Computed values

r²SCAN-D4//ωB97X-D3(BJ) predicts that the gas-phase dissociation CoMe(CO)2 → Co(CO)2 + CH3 (remark: not checked against measurements; the double hybrid and the other functionals disagree) has a BDE(0 K) of 1.78 eV.
rev-vdW-DF2 predicts that Al(CH3)2Cl adsorbed on Mo(321) (remark: this method missed its lab check on binding energies; some starts fell apart, so it may be short-lived) has a harmonic ΔG_ads at 200 °C, 10 Pa of -1.32 eV, a harmonic ΔG_ads at 300 °C, 10 Pa of -1.03 eV and a harmonic ΔG_ads at 400 °C, 10 Pa of -0.73 eV.
PBEsol on HSE06 geometries predicts that a vacancy of Si next to interstitial F in diamond cubic Si in Fd-3m (charge 0, spin 1/2, about Cs symmetry, nucleus: Si with 4 Si at 2.34 to 2.37 Å, 6.06 Å from the atom with the most spin, mean of 2 alike) (remark: the isotropic part lacks core polarization) has a ²⁹Si isotropic hyperfine coupling constant of -12.9 MHz and a ²⁹Si dipolar hyperfine coupling T (A∥ = a_iso + 2T) of -2.56 MHz.
hybrid DFT (HSE06) gives monoclinic (P21/c) HfO2 with Cr on 6.25% of the cation sites and compensating vacancies on 1.56% of the O sites (stress-free, one quasi-random Hf30Cr2O63 cell) (remark: not checked against measurements) a min(apc, bpc, cpc) of 5.121 Å, a median of the three pseudocubic lattice parameters of 5.146 Å and a longest edge of the pseudocubic cell of 5.306 Å.
PBE0-D3(BJ)//ωB97X-D3(BJ) gives the gas-phase dissociative ionization e⁻ + AlBr3(SMe2) → AlBr3 + Me2S⁺ + 2 e⁻ (remark: not checked against measurements) a thermochemical onset at 0 K of 9.78 eV.
optB88-vdW//rev-vdW-DF2 predicts that MoSi2 deposition via Mo(C6H6)2(g) + 2 SiHCl3(g) + 2 H2(g) → MoSi2(s) + 2 C6H6(g) + 6 HCl(g) (remark: this method missed its lab check, putting depositions too far uphill) has an electronic reaction energy ΔEr of 2.02 eV, a free energy of reaction, ΔGr, at 200 °C and a partial pressure of 1 bar for each gas of -0.04 eV, a free energy of reaction, ΔGr, at 300 °C and a partial pressure of 1 bar for each gas of -0.46 eV and a free energy of reaction, ΔGr, at 400 °C and a partial pressure of 1 bar for each gas of -0.88 eV.
LAK on r²SCAN geometries predicts that an O atom (bonded to 2 Ga and 1 Zn; 3.93 Å from the defect) at interstitial H (charge +1; as a hydroxyl; nearest metals Zn at 2.4 Å, Zn at 2.5 Å, Zn at 2.5 Å, Zn at 2.6 Å and Ga at 2.8 Å) in amorphous In-Ga-Zn oxide (In:Ga:Zn = 1:3:6) (remark: such values missed their lab check; a learned potential made the glass) has a ¹⁷O C_Q of 5.16 MHz.
ωB97M-V//ωB97X-D3(BJ) gives gaseous c-C5HF7 (name: 1,3,3,4,4,5,5-heptafluorocyclopentene) a vertical ionization potential of 11.63 eV, an adiabatic ionisation potential (AIP) of 11.15 eV and an adiabatic electron affinity EA_ad of 0.60 eV.
PW6B95-D3(BJ)//ωB97X-D3(BJ) gives the reactant complex of the gas-phase abstraction Si(CH3)3(N(CH3)2) + OH → Si(CH2)(CH3)2(N(CH3)2) + H2O (S = 1/2) (remark: not checked against measurements) a H_rel (298 K, separated reactants as zero) of -41.5 kJ/mol.
r²SCAN+rVV10 gives a free-standing α-Al2O3(10-10) slab (corundum, R-3c) with 8 cation layers (indices defined for lattice constants 4.8, 4.8, 13.0 Å, nothing adsorbed) (remark: the same calculation in HSE06 missed its lab check; the k-mesh can miss a band edge) an IE from the bulk valence band edge (two-face mean) of 7.94 eV.
DFT (r2SCAN) gives an O atom (bonded to 2 Ga and 2 Zn; 3.44 Å from the defect) at an O vacancy holding one H (charge -1; as H on metal; the missing O was bonded to 3 Ga; nearest metals Ga at 1.3 Å, Ga at 2.0 Å, Ga at 2.4 Å, Ga at 3.0 Å and Ga at 3.5 Å) in amorphous Ga-Zn-O with Ga:Zn = 5:1 (remark: not checked against measurements; a learned potential made the glass; metals trap two of the electrons, and in HSE06 such forms are almost never as stable as charge +1; without the cell's charged background, about 0.2 eV higher per unit of positive charge; with the core hole its sign may differ) an initial-state ΔBE(O 1s) vs. the O mean in the defect-free film of 0.02 eV and an initial-state O 1s core-level shift (CLS) from the same atom's binding energy in the pristine structure of -0.45 eV.
CCSD(T)//ωB97X-D3(BJ) gives the gas-phase ion-pair formation e⁻ + MoH2F4 → MoHF4⁺ (rearranged) + H⁻ + e⁻ (remark: not checked against measurements; lacks the spin-orbit correction) a thermochemical onset at 0 K of 10.23 eV.
harmonic transition-state theory on rev-vdW-DF2 gives CH2N(ads) → CH2(ads) + N(ads) on Al3Sc(111) with mixed Al/Sc termination (remark: this method missed its lab check on barriers) a log10 of the forward rate coefficient in s⁻¹ at 200 °C of 1.6, a log10 of the forward rate coefficient in s⁻¹ at 300 °C of 3.6, a log10 of the forward rate coefficient in s⁻¹ at 400 °C of 5.0 and a base-10 logarithm of the per-site reverse rate constant in s⁻¹ at 300 °C and unit coverages of -2.9.
r²SCAN-D4//ωB97X-D3(BJ) predicts that gas-phase negative ion formation via e⁻ + MoCl4I → MoCl4 + I⁻ (remark: not checked against measurements) has a thermochemical onset at 0 K of -2.16 eV.
hybrid DFT (HSE06) gives the Σ59 (7-13)[11-2] symmetric tilt grain boundary in diamond-cubic Ge (remark: from thin grains and few k-points, so it can be tenths of an eV off) a calculated electronic band gap of 0.65 eV, a topmost occupied level with respect to the bulk VBM of -0.04 eV and a lowest unoccupied level minus the bulk CBM of -0.11 eV.
r²SCAN ΔSCF on r²SCAN+rVV10 geometries gives a C atom (in C2H5; bonded to 2 H and C, and to Si of the surface) of reacted ZnEt2 (split into C2H5Zn (on Co and Si) and C2H5 (on Si)) on CoSi2(111) (bare, Si-Co-Si termination) (surface coverage 0.91 nm⁻²) (remark: not checked against measurements; other products may be lower) a core-level C 1s binding-energy shift (relative to C bonded to 2 H, C and Zn in gaseous ZnEt2, after adding the adsorbate-free surface's work function) of -0.91 eV, an initial-state part of the C 1s shift (relative to C bonded to 2 H, C and Zn in gaseous ZnEt2, after adding the adsorbate-free surface's work function) of 1.40 eV and a final-state (screening) part of the C 1s shift (relative to C bonded to 2 H, C and Zn in gaseous ZnEt2, after adding the adsorbate-free surface's work function) of -2.31 eV.
rev-vdW-DF2 on r²SCAN+rVV10 geometries predicts that the reaction Si-O + NH3 → Si-NH2 + H-O of one molecule with one Si-O bond in normal-density SiO2 continuous random network generated by bond switching (minimum from a search over such bonds) (remark: barely checked against measurements; the glass is a bond-switching model; probably about 0.2 eV too low, to judge by coupled cluster on molecules) has a reaction barrier measured from the free molecule and the empty glass of 0.42 eV.
PBEsol on HSE06 geometries gives a Mg_Hf center in monoclinic HfO2 (charge -1, spin 1/2, about C1 symmetry, nucleus: O with 3 Hf at 2.04 to 2.18 Å, 2.71 Å from the atom with the most spin) (remark: this charge is never the stable one) an isotropic part of the ¹⁷O hyperfine tensor of -7.39 MHz, a uniaxial hyperfine constant b of the oxygen-17 nucleus (A∥ = a + 2b) of -11.5 MHz and a Voronoi spin population of the atom of 0.073 electrons.
RPBE predicts that the coincidence interface of Rh(111) with β-Si3N4(0001) (matched at 25:3 surface cells, rotated by 30°, Si3N4 strained by 2% and 2%) (remark: not checked against measurements; an idealized interface) has a work of cleaving inside the Rh, leaving its interfacial layer attached of 3.11 J m⁻².
DFT-PBEsol predicts that wurtzite Al0.75Sc0.25N co-doped with Zn (2.08% of cation sites) and Zr (2.08% of cation sites) (stress-free, Al34Sc12ZrZnN48 SQS supercell, one configuration, monodomain) (remark: the same calculation in r2SCAN+rVV10 missed its lab check) has a piezoelectric modulus d33 of 18.7 pm/V, a piezoelectric modulus d31 of -7.0 pm/V, a piezoelectric modulus d15 of -3.1 pm/V and a substrate-clamped piezoelectric response d33,f along c of 10.62 pm/V.
PBE0-D3(BJ)//ωB97X-D3(BJ) predicts that the gas-phase ligand exchange Si(CH3)4 + AlCl3 → SiCl(CH3)3 + Al(CH3)Cl2 (remark: not checked against measurements) has an enthalpy of reaction at 298 K of 23.1 kJ/mol.
hybrid DFT (HSE06) predicts that Sc:ZrO2, monoclinic P21/c, with Sc on 6.25% of cation sites, compensating V_O on 1.56% and uncompensated V_O on 3.12% of O sites (fully relaxed Zr30Sc2O61 supercell, one special quasi-random structure) (remark: not checked against measurements) has a calculated VBM–CBM gap (counting any defect levels) of 1.48 eV.
DFT-PBEsol gives a pseudomorphic Pt overlayer on V(100) (remark: the same calculation in r2SCAN+rVV10 missed its lab check on wetting) a differential formation energy per atom of monolayer 1, unstrained bulk metal reference (wetting if negative) of -1.43 eV, an energy change per atom on transferring metal from its unstrained bulk to monolayer 2 of 0.32 eV, an energy change per atom on transferring metal from its unstrained bulk to monolayer 3 of 0.18 eV, a Δγ for the first monolayer, bulk-metal reference of -2.61 J m⁻² and a first-monolayer subsurface energy relative to the surface overlayer, per atom (negative if burial is favoured) of 0.79 eV.
hybrid DFT (HSE06) predicts that V_O near the a-Al2O3/a-SiO2 interface (a-SiO2 side, 5.9 Å from interface 1, site with 2 Si nearest neighbors) (remark: one site in one model) has a total spin magnetic moment (q = +1) of 1 μB, a minimum Si–Si distance across the vacancy (q = +1) of 4.34 Å and a Hirshfeld spin population of the most spin-polarized atom, Si, charge state +1 of 0.67 μB.
transition-state theory on rev-vdW-DF2//r²SCAN+rVV10 (no better than guessing on published processes) gives the initial uptake of tricarbonyl(2,3-dimethylbutadiene)ruthenium after the inhibitor 3-hexyne (100 Pa; a layer with a one-molecule gap in each cell wherever it stays) on bare Ru(0001) vs. methylated amorphous SiO2 standing in for SiOCH, σ(Si-CH3) = 2.8 nm⁻², σ(OH) = 1.4 nm⁻² (precursor partial pressure 10 Pa) (remark: this method missed its lab check on sticking probabilities; first steps on ideal surfaces, not a film's selectivity; one patch of a glass that a learned potential made; the limits are for a further step that takes 1 s or no time; the slab may have a lower form; this approach missed its lab check on selectivity; uptake on Ru(0001) is rough; uptake on SiOCH may be too low) a lower limit of log10 of the uptake-rate ratio Ru(0001)/SiOCH at 250 °C of -4.0, a lower limit of log10 of the uptake-rate ratio Ru(0001)/SiOCH at 350 °C of -3.4, a log10(uptake rate on Ru(0001) / uptake rate on SiOCH) at 250 °C, upper limit of -1.6 and a log10(uptake rate on Ru(0001) / uptake rate on SiOCH) at 350 °C, upper limit of -1.0.
rev-vdW-DF2 predicts that Mo_4 cluster on the clean AlN(10-10) surface (lowest-energy isomer identified, without surface reaction) (remark: the same calculation in r2SCAN+rVV10 missed its lab check; the flat form isn't level) has a per-atom dissociation energy of the supported cluster into isolated adatoms of 1.80 eV, a detachment energy of one atom to an isolated adatom of 2.23 eV, a ΔE per atom relative to bulk metal of 2.20 eV, a mean adsorption energy per atom relative to free atoms (positive = exothermic) of 4.56 eV and a dissociation energy into adsorbed 2-atom and 2-atom clusters of 1.49 eV.
transition-state theory on optB88-vdW//r²SCAN+rVV10 predicts that the reaction [C4H10O3P]H* + Hf(MeCp)2Me(OMe) → [C4H10O3P]Hf(MeCp)2(OMe)* + CH4 (Hf(MeCp)2Me(OMe) = methoxo(methyl)bis(methylcyclopentadienyl)hafnium) at a full inhibitor layer of butylphosphonic acid (bound by BuPO3H2 → PC4H10O3* + ½ H2; 5.7 per nm²), less one molecule per cell, on Ru (0001), bare (surface cell area 1.57 nm², p = 10 Pa) (remark: not checked against measurements; from a constrained structure, not a true saddle; the final products' energy is unknown; the reference layer relaxed to a lower form; with estimated vibrations) has a log10(net TOF / s⁻¹) at 150 °C, without competing reactions of -37.0, a log10(net TOF / s⁻¹) at 250 °C, without competing reactions of -30.8 and a log10(net TOF / s⁻¹) at 350 °C, without competing reactions of -26.6.
RPBE//rev-vdW-DF2 gives the surface reaction of acac ligands with adsorbed NH3 to adsorbed Hacac and NH2 on Cu(111) (Hacac: acetylacetone (enol), acac: acetylacetonate) (remark: a lower minimum lies just before the saddle) a barrier height from the separately adsorbed reactants of 0.72 eV.
ωB97M-V/C-PCM//B3LYP-D4 predicts that the reaction NH3 + SiF(NH2)2(NHSiH3) → SiH3(NH2) + SiF(NH2)3 in aqueous solution (1 mol dm⁻³ in pure water, undissociated forms, no explicit solvent) (remark: checked against only a few measurements) has a reaction free energy at 25 °C of 8.5 kJ/mol.
DFT (LDA) gives polar orthorhombic Hf0.5Zr0.5O2 (space group 29) with a cation-site Ce fraction of 3.12% (zero stress, single Zr16Hf15CeO64 SQS, single domain, axis 1 ∥ long axis, axis 3 ∥ P (fluorite reference)) (remark: not checked against measurements) a C11 of 409 GPa, a C22 of 403 GPa, a C33 of 383 GPa, a C23 of 138 GPa, a C13 of 133 GPa and a C12 of 169 GPa.
DFT-PBEsol gives Hf,C-codoped wurtzite AlN with 2.08% of the cation sites occupied by Hf and 2.08% of the anion sites by C (stress-free, Al47HfCN47 SQS supercell, one configuration, monodomain) (remark: not checked against measurements) an e33 of 1.83 C/m², an e31 of -0.68 C/m², an e15 of -0.32 C/m² and a clamped-film piezoelectric coefficient e31,f of -1.26 C/m².
CCSD(T) with measured sublimation enthalpies predicts that the reaction IrCp(CO)2(g) + 25/4 O2(g) → Ir(s) + 5 CO2(g) + 2 CO(g) + 5/2 H2O(g) has a ΔHr at 298 K of -27.29 eV.